Simulation summary

TiVC2 (space group R-3m) by PET-OMat-S (machine-learned potential) → ΔHf -0.69 eV atom⁻¹
trigonal CoFeNi (space group P3m1, No. 156) by PET-OMat-S (machine-learned potential) → ΔHf 0.02 eV atom⁻¹